Computed values

4× Cu Σ5(210) grain-boundary supercell with O inserted interstitially at site 1; PET-MAD (a learned potential); average segregation energy per defect: -0.973 eV; excess volume per unit grain boundary area: 0.404 angstrom
Σ17(530) copper grain boundary with sulfur replacing the host atom at the roomy site; r²SCAN; average segregation energy per defect: -0.649 eV; grain boundary energy: 0.662 J m-2; excess volume per unit grain boundary area: 0.787 angstrom
a (10-15) grain boundary in Ru with C in hole 2 and S for its roomy atom and S for its tight atom; r²SCAN (relaxing); average segregation energy per defect: -1.81 eV; excess volume per unit grain boundary area: 1.07 angstrom; grain boundary specific resistivity: 0.9945 fΩ m²
Σ11(113) GB in Co with substitutional P at the compressed site; r²SCAN; average segregation energy per defect: -0.244 eV; grain boundary energy: 0.174 J m-2; excess volume per unit grain boundary area: 0.997 angstrom